According to PBEsol on rescaled r2SCAN geometries, decohesion at a (0001) layer of cobalt atoms substituting for ruthenium in hexagonal Ru (P6_3/mmc) (Γ_Co = 3.95 nm⁻² (1 per 4 primitive 2D cells), cell charge q = 0, cleaved between atomic planes spaced by 2.13 Å) (remark: not checked against measurements; may be of another magnetic state) has a change in the rigid work of separation per Co atom (from the pure crystal's) of -0.26 eV, a peak traction (in rigid separation, estimated at r2SCAN's peak opening) of 41.4 GPa and a relative change in the peak traction (from the pure crystal's, estimated at r2SCAN's peak opening) of -1.6 %.